First-principles data

rev-vdW-DF2 run on Zr2HfS3Se3 (R3), -1% axial strain in the [11-20] direction finished: computed smallest valence-to-conduction band gap at the same k-point = 1.190 eV
DFT-PBEsol run on InRu2Pa (Fm-3m) finished: atomic volume = 18 Å3/atom
DFT-HSE06 run on ReTe2Cl12 (P-1), +1.2% axial strain in the [001] direction finished: magnetization M = 0.2 μB/atom
DFT-r2SCAN run on PdZr2Si2 (Immm), P = 4.5 GPa finished: DOS within ~0.2 eV of E_F = 0.553 states/eV per atom
DFT-r2SCAN run on RuSc6Se2 (P-62m), P = 6 GPa finished: volume strain ε_V = -6.205 %
DFT-PBEsol run on Fe6N (P-31m) finished: magnetization M = 1.7 μB/atom
r2SCAN+rVV10 run on Hf2VSeS5 (Cm), P = 2 GPa finished: atomic volume = 20 Å3/atom
MACE-MPA-0+D3(BJ) (machine-learned potential) run on TeAsI (C2) finished: atomic volume = 32 Å3/atom
DFT-HSE06 run on ScNaSe2 (P3m1) finished: CBM effective mass = 0.97 m_0
PET-MAD-S 1.6 (machine-learned potential) run on NbRu4Al3 (I41/amd) finished: B_0 = 204 GPa
DFT-PBEsol run on Si7C (Pm) finished: atomic volume = 17 Å3/atom
DFT-HSE06 run on V6Ta (I4/mmm) finished: computed E_gap = 0.0 eV
DFT-PBEsol run on chalcopyrite InAgS2, uniaxial [110] strain of -1.5%, laterally clamped finished: computed E_gap = 0.3 eV [experiment: unstrained InAgS2 (chalcopyrite, I-42d): band gap = 1.87 eV (300 K)]
rev-vdW-DF2 run on NbWSe2Te2 (P3m1), +0.5% biaxial strain in the (0001) plane (remark: doubtful: the average over energy may be far from the value at the Fermi level itself, and can even change the other way) finished: DOS within ~0.4 eV of E_F = 0.487 states/eV per atom
PBEsol+U run on MnGeO3 ilmenite, biaxially strained by -0.5% in the (0001) plane finished: magnetization M = 0.0 μB/atom
mBJ run on ordered Mg0.5Zn0.5Na2SiSe4 (Amm2), P = 3 GPa finished: CBM effective mass = 0.38 m_0
DFT-HSE06 run on AgAlKFrCl6 (F-43m) finished: strong-absorption edge at α = 10 × 10⁴ cm⁻¹ = 6.326 eV, optical reflectance for 589 nm light = 7.623 %, index of refraction n for 589 nm light = 1.763, imaginary refractive index (589 nm) = 0.000, index of refraction n for 193 nm light = 2.135, imaginary refractive index (193 nm) = 0.176
AM05 run on SnNi3Y2Ge4 (P-4m2), with the lattice vectors of Y2Ni3AlGe4 finished: DOS within ~0.2 eV of E_F = 0.316 states/eV per atom
PET-OMAD-S+D3(BJ) (machine-learned potential) run on C14H12N2O4 (P-1) (remark: without LO-TO splitting) finished: top zone-centre optical mode = 3112 1/cm
DFT (LDA) run on CuNiCoAl (Pmmm) (remark: doubtful: it relaxed to a cell whose proportions differ from the given one's by over 8%) finished: atomic volume = 11 Å3/atom
DFT-PBEsol run on tetragonal rutile VO2, -1.5% axial strain in the [110] direction finished: DOS within ~0.2 eV of E_F = 0.499 states/eV per atom, spin polarisation of the electronic states near the Fermi level = 85.88 %, maximum atom-resolved spin moment = 0.875 μ_B, strain energy = 3.260 meV per atom, stress along the uniaxial loading direction (positive for tension) = -7.396 GPa
HSE12 run on RhNiCs2S4 (P2/c), -2% axial strain in the [010] direction (remark: doubtful) finished: computed E_gap = 0.3 eV
DFT-PBEsol run on Na2Se (Pn-3m) finished: volumetric mass density = 1.716 g cm⁻³, average nearest-neighbor distance = 2.698 Å, unit cell dimension a = 6.231 Å, mean Na-site bond distance (CN = 2) = 2.698 Å [experiment: Na2Se (Fm-3m): density = 2.62 g/cm³ (298 K)]
rSCAN run on PbCd3Se4 (Pm-3m), with the lattice vectors of Cd3PbS4 finished: DOS within ~0.2 eV of E_F = 0.121 states/eV per atom
PBEsol+DMFT run on VTiN2 (R-3m), -2.4% axial strain in the [11-20] direction finished: long-time d-shell moment in the paramagnet (maximum over sites) = 0.661 μ_B, maximum instantaneous local moment of a d shell = 1.902 μ_B, quasiparticle mass renormalisation = 1.722
MACE-MPA-0 (machine-learned potential) run on ZnAl5 (Pmma) finished: atomic volume = 16 Å3/atom
WC run on ZnAuPt2Ba4 (P-6m2) finished: DOS within ~0.2 eV of E_F = 0.646 states/eV per atom
BLYP+D3(BJ) run on SnMg2Te4 (I-42m) finished: Θ_D (elastic) = 162.6 K
DFT-HSE06 run on Zn4FeLu (F-43m) finished: heat of formation = -0.1 eV/atom
SevenNet-l3i5 (machine-learned potential) run on MgY2SiSe6 (R-3) finished: Hill shear modulus = 20.20 GPa, Hill-averaged Young's modulus = 53.50 GPa, C11 = 71.01 GPa, C12 = 37.01 GPa, C13 = 39.06 GPa, C33 = 86.46 GPa
WC run on ordered Hg0.25Zn0.75S (R3m) finished: direction-averaged hole mass m_h (harmonic mean) = 0.358 m_0
MACE-MPA-0 (machine-learned potential) run on ordered TaRuSi0.5Ge0.5 (Pm) finished: heat of formation = -0.3 eV/atom